DFT results

the reaction HCOOH* → CHOH* + O* on Mo(110) precovered with 5.3 I per nm² (1.12 nm² cell) was studied in harmonic transition-state theory on r2SCAN+rVV10//rev-vdW-DF2 (remark: the same calculation in rev-vdW-DF2 missed its lab check on clean surfaces' barriers; any barrier to entering the layer is left out), where its base-10 logarithm of the reaction probability per incident gas molecule at 300 °C, if not blocked by the layer equals 0.0.

Within harmonic transition-state theory on optB88-vdW//rev-vdW-DF2, the reaction Co(acac)3* → Co(CH3C(O)CHC(CH2)O)(acac)2* + H* on Co/Si-terminated CoSi(100) precovered with 1.9 N(CH3)2 per nm² (1.56 nm² cell, acac: acetylacetonate) (remark: the same calculation in rev-vdW-DF2 missed its lab check on clean surfaces' barriers; any barrier to entering the layer is left out; may be too fast, as any rise to the separated fragments isn't counted) is found to have a base-10 logarithm of the reaction probability per incident gas molecule at 300 °C, if not blocked by the layer of -1.1.